Crystal & Case & Functional & Remark & Shortest bond from adsorbate Zr to surface S [Å] & Shortest hydrogen bond (S-H···Cl, from the surface's H to the acceptor) [Å] & Largest change in Zr-Cl bond length on adsorption [Å] \\
\hline
ZrCl$_4$ on zinc-blende ZnS(110) with one H$_2$S per top Zn, two thirds molecular and one third as SH + H & molecularly adsorbed at 0.82 per nm² & r2SCAN+rVV10 & at best metastable, as a reacted form is lower in r2SCAN+rVV10 & 2.79 & 2.37 & 0.057 \\